{"compound": "As1 S2 Sb3 Y6", "space_group": "No. 12", "method": "r²SCAN+rVV10", "spectral width of the indefinite-permittivity range [eV]": 0.00, "average imaginary part of the interband relative permittivity (800–2500 nm)": 2.6}
{"compound": "Au1 La2 Rh4 Sb3", "space_group": "No. 115", "method": "r2SCAN", "modulus of rigidity [GPa]": 29.8, "Young's modulus E [GPa]": 82.9, "Poisson's ratio (μ)": 0.39, "theoretical density [g/cm³]": 9.75, "incompressibility K [GPa]": 125, "universal elastic anisotropy index": 1.1}
{"compound": "Cs2 F4 V1", "space_group": "No. 139", "method": "r²SCAN+U", "volume [Å^3/atom]": 19.2}
{"compound": "Nb2 Rh1 Zr2", "space_group": "No. 139", "method": "r2SCAN", "bulk modulus B_0 [GPa]": 153}
{"compound": "Bi1 La1 Si1", "space_group": "No. 63", "method": "r²SCAN+rVV10", "R(450 nm) [%]": 49, "R(550 nm) [%]": 45, "R(633 nm) [%]": 47, "R(650 nm) [%]": 47}
{"compound": "Ge3 O8 Sr2", "space_group": "No. 12", "method": "HSE06", "calculated direct gap E_g^dir [eV]": 5.00, "calculated SOC-corrected band gap [eV]": 4.67}
{"compound": "Ag1 F6 V1", "space_group": "No. 12", "method": "r²SCAN + spin-orbit coupling", "VB spin splitting [meV]": 0.00, "linear spin-splitting coefficient for holes [eV Å]": 0.00, "conduction-band spin splitting [meV]": 0.00, "conduction-band spin-splitting coefficient α [eV Å]": 0.00}
{"compound": "C17H15CuNO4", "space_group": "No. 2", "method": "r²SCAN+rVV10", "formation energy per atom [eV per atom]": -0.24}
{"compound": "Cu1 F11 Na1 Zr2", "space_group": "No. 2", "method": "r2SCAN", "second-order elastic constant C45 [GPa]": -10.7, "second-order elastic constant C46 [GPa]": 3.3, "second-order elastic constant C56 [GPa]": -18.2}
{"compound": "Ca5 Pd3", "space_group": "No. 140", "method": "r2SCAN", "absorption cross section per unit volume of a small sphere in water from 400 to 700 nm [μm²/μm³]": 34, "absorption cross section per unit volume of a small sphere in water from 700 to 1350 nm [μm²/μm³]": 7.0}
{"compound": "As2 Cd1 K2 Yb1", "space_group": "No. 115", "method": "r²SCAN+rVV10 shifted to the HSE06 gap", "calculated E_onset − E_g [eV]": 0.08, "direct absorption edge (α = 10 μm⁻¹) [eV]": 1.57, "direct absorption coefficient at 589 nm [per μm]": 18, "ideal solar cell efficiency η (thickness L = 0.5 μm, direct absorption) [%]": 27.5}
{"compound": "C12H12Cl2CuN2O10", "space_group": "No. 2", "method": "r²SCAN+rVV10", "N 2p orbital occupancy per atom": 3.6, "centre of gravity of the occupied N 2p states with respect to the top of the valence band [eV]": -4.92, "H 1s orbital occupancy per atom": 0.6, "centre of gravity of the occupied H 1s states with respect to the top of the valence band [eV]": -6.21, "Cu 3d orbital occupancy per atom": 9.2, "centre of gravity of the occupied Cu 3d states with respect to the top of the valence band [eV]": -1.86}
{"compound": "Au8 Mg2 V1", "space_group": "No. 12", "method": "r2SCAN", "maximum ρλ over the transport axes [×10⁻¹⁶ Ω m²]": 33.1}
{"compound": "Fe2CuGe2", "space_group": "Pmma", "method": "r2SCAN", "principal component of the electric field gradient at the copper site [×10²¹ V/m²]": 4.32, "copper electric field gradient (EFG) asymmetry parameter": 0.02, "magnitude of C_Q(Cu) [MHz]": 23.0, "highest zero-field quadrupole resonance frequency of the Cu nuclei [MHz]": 11.5}
{"compound": "Na2 O13 Ti6", "space_group": "No. 12", "method": "r2SCAN", "bulk modulus B_0 [GPa]": 129}
{"compound": "Sc9Sn3C2", "space_group": "P-3m1", "method": "r2SCAN", "Drude plasma frequency [eV]": 2.10, "root-mean-square Fermi velocity [×10⁵ m/s]": 2.16, "resistivity–mean free path product (ρλ) [×10⁻¹⁶ Ω m²]": 26.9, "minimum unscreened plasma frequency [eV]": 1.60, "maximum plasma frequency [eV]": 2.30, "ρ × λ (best axis) [×10⁻¹⁶ Ω m²]": 22.9}
{"compound": "Ni1 O3 Pb1", "space_group": "No. 161", "method": "r²SCAN+U", "K/G": 2.19, "speed of sound (longitudinal) [km s⁻¹]": 5.26, "shear wave velocity [km s⁻¹]": 2.80, "average acoustic velocity [km s⁻¹]": 3.13, "Debye temperature [K]": 409, "minimum phonon thermal conductivity [W/m·K]": 1.2}
{"compound": "Rb3NaBe2H8", "space_group": "P-3m1", "method": "r2SCAN", "magnitude of C_Q(Be) [MHz]": 0.252, "highest zero-field quadrupole resonance frequency of the Be nuclei [MHz]": 0.126}
{"compound": "Hf2CrB6", "space_group": "P6/mmm", "method": "r2SCAN", "DOS(E_F) [per eV per atom]": 0.13}
{"compound": "RbNdMo2O8", "space_group": "Pbcn", "method": "r2SCAN", "magnitude of C_Q(Mo) [MHz]": 4.37, "highest zero-field quadrupole resonance frequency of the Mo nuclei [MHz]": 1.29}
{"compound": "eta-TiNi3", "space_group": "No. 194", "method": "r2SCAN", "Ti 3d orbital occupancy per atom": 3.0, "titanium 3d band centre (filled states only, Fermi level at zero) [eV]": -3.00, "Ni 3d orbital occupancy per atom": 8.8, "nickel 3d band centre (filled states only, Fermi level at zero) [eV]": -2.41}
{"compound": "ordered TlI0.8Cl0.2", "space_group": "No. 79", "method": "r²SCAN+rVV10", "energy separation ΔE to the next valence band [eV]": 0.20}
{"compound": "Pd4Pt3Ga", "space_group": "C2/m", "method": "r2SCAN", "remark": "metallic, and in good metals electrons carry most of the heat", "K/G": 4.59, "speed of sound (longitudinal) [km s⁻¹]": 4.27, "shear wave velocity [km s⁻¹]": 1.76, "average acoustic velocity [km s⁻¹]": 1.99, "Debye temperature [K]": 240, "minimum phonon thermal conductivity [W/m·K]": 0.71}
{"compound": "K1 Sb1 Te3 Zn1", "space_group": "No. 11", "method": "r²SCAN+rVV10", "volume [Å^3/atom]": 34.0}